DFT results

At the RPBE on r2SCAN geometries level, dissolved Rh in NiSi2 [Fm-3m] (rich limits set by the pure elements or spontaneous vacancies, ignoring other compounds) (remark: not checked against measurements) shows an equilibrium activation energy for diffusion by the interstitial mechanism, relative to its most stable site (Ni-rich limit) of 3.86 eV and an equilibrium activation energy for diffusion by the interstitial mechanism, relative to its most stable site (Si-rich limit) of 4.18 eV. At the RPBE on r2SCAN geometries level, solute Be atoms in trigonal V₂N [P3̄1m] (element-rich limits at μi = μi(pure element) or where a vacancy formation energy reaches zero, other compounds neglected) (remark: not checked against measurements) shows an equilibrium activation energy for diffusion by the interstitial mechanism, relative to its most stable site (V-rich limit) of 2.82 eV and an equilibrium activation energy for diffusion by the interstitial mechanism, relative to its most stable site (N-rich limit) of 3.80 eV. At the RPBE on r2SCAN geometries level, solute Au atoms in hexagonal ZrB₂ [P6/mmm] (element-rich limits at μi = μi(pure element) or where a vacancy formation energy reaches zero, other compounds neglected) (remark: not checked against measurements; may not be converged with the cell's size; this route is in doubt) shows an equilibrium activation energy for diffusion by the interstitial mechanism, relative to its most stable site (Zr-rich limit) of 10.06 eV and an equilibrium activation energy for diffusion by the interstitial mechanism, relative to its most stable site (B-rich limit) of 9.98 eV. At the PBEsol on r2SCAN geometries level, solute Cu atoms in cubic RuSi [Pm3̄m] (element-rich limits at μi = μi(pure element) or where a vacancy formation energy reaches zero, other compounds neglected) (remark: not checked against measurements) shows an equilibrium activation energy for diffusion by the interstitial mechanism, relative to its most stable site (Ru-rich limit) of 6.87 eV and an equilibrium activation energy for diffusion by the interstitial mechanism, relative to its most stable site (Si-rich limit) of 5.95 eV.